{"formula": "Cu2HfSe3 (copper hafnium selenide)", "sg": "P2_1/m, #11", "xc": "r²SCAN+rVV10", "elastic shear modulus [GPa]": 18.6, "elastic modulus [GPa]": 47.0, "Poisson coefficient": 0.27, "mass density [g cm⁻³]": 7.00, "K [GPa]": 25.9, "elastic anisotropy index Aᵁ": 4.5}
{"formula": "Ba-Rh-Bi compound BaRh2Bi2", "sg": "P2_1/m, #11", "xc": "r²SCAN+rVV10", "volume-normalised absorption cross-section of a small spherical particle in water over 400–700 nm [μm²/μm³]": 26, "volume-normalised absorption cross-section of a small spherical particle in water over 700–1350 nm [μm²/μm³]": 6.4}
{"formula": "C9H10N4O4", "sg": "P-1, #2", "xc": "r²SCAN+rVV10", "energy separation ΔE to the next valence band [eV]": 0.01}
{"formula": "La5Sn2P2 (lanthanum tin phosphide)", "sg": "Cmce, #64", "xc": "r²SCAN+rVV10", "5d-projected electron count per La site in the occupied bands": 2.1, "4f-projected electron count per La site in the occupied bands": 0.1, "mean energy of the filled lanthanum 4f states measured from the Fermi level [eV]": -1.70, "5s-projected electron count per Sn site in the occupied bands": 1.3, "mean energy of the filled tin 5s states measured from the Fermi level [eV]": -7.19, "5p-projected electron count per Sn site in the occupied bands": 2.8}
{"formula": "HgIn2UI6 (mercury indium uranium iodide)", "sg": "P1, #1", "xc": "r²SCAN+U", "largest magnetic moment from the spin density integrated over an atomic sphere [μB]": 2.07}
{"formula": "V-Co-Zn compound VCo4Zn3", "sg": "I4/mmm, #139", "xc": "r²SCAN", "volume per atom [A^3/atom]": 12}
{"formula": "MnV2O6 (manganese vanadium oxide)", "sg": "C2/c, #15", "xc": "r²SCAN+U shifted to the HSE06 gap", "principal refractive index at 589 nm (axis inclined 8° to c)": 2.15, "refractive index nb at 589 nm": 2.37, "index of refraction at 589 nm approximately perpendicular to the bc-plane": 2.46}
{"formula": "C13H16AgClN2", "sg": "P-1", "xc": "r²SCAN+rVV10", "E_f [eV atom⁻¹]": -0.1}
{"formula": "RbBaSiO3(OH)", "sg": "P21", "xc": "r²SCAN", "electron DOS mass mde [m0]": 0.48, "CB effective density of states at room temperature [cm⁻³]": 8.3e+18, "energy separation to the next conduction band [eV]": 0.97, "hole effective mass mp* [m0]": 4.2, "valence-band density-of-states effective mass [m0]": 4.2, "effective density of states in the valence band at room temperature [cm⁻³]": 2.2e+20}
{"formula": "SrMn2O4 (strontium manganese oxide)", "sg": "Pmmn, #59", "xc": "r²SCAN+U", "separation of the two highest valence bands in the VBM spin channel [eV]": 0.00}
{"formula": "TbCoC (terbium cobalt carbide)", "sg": "P4_2/mmc, #131", "xc": "r²SCAN", "principal component of the electric field gradient at the cobalt site [×10²¹ V/m²]": -12.2, "Co quadrupolar asymmetry parameter ηQ": 0.10, "Co quadrupolar coupling magnitude [MHz]": 124, "highest Co NQR frequency [MHz]": 26.6, "principal component of the electric field gradient at the carbon site [×10²¹ V/m²]": -2.66, "C quadrupolar asymmetry parameter ηQ": 0.04}
{"formula": "Sc-Zr-Fe compound ScZr3Fe", "sg": "Pnma, #62", "xc": "r²SCAN", "volume per atom [A^3/atom]": 21}